1. In3Ni4Si3 (No. 6): SevenNet-0 (machine-learned potential) (remark: doubtful: it relaxed to a cell whose proportions differ from the given one's by over 8%) lowest optical phonon at the zone centre (negative if imaginary) 44.15 cm⁻¹
2. fluorite-type Cl2Sr (No. 225), biaxially strained by +1% in the (001) plane: r2SCAN+D3(BJ)-ATM lowest optical phonon at the zone centre (negative if imaginary) 138.6 cm⁻¹, mean electronic relative permittivity 2.766, long-wavelength refractive index (mean over directions) 1.663, birefringence (extraordinary less ordinary index) -0.003; vs expt.: unstrained Cl2Sr (Fm-3m): refractive index 1.6; unstrained Cl2Sr (fluorite, Fm-3m): electronic permittivity 2.72 (low temperature)